Simulation summary

LiLaCuAl in F-43m / r2SCAN meta-GGA / bulk elastic modulus: 63 GPa